Calculated properties

At the r²SCAN level, tetragonal Ce₂Ir₂In in P4/mbm, No. 127 shows a bulk modulus B of 121 GPa.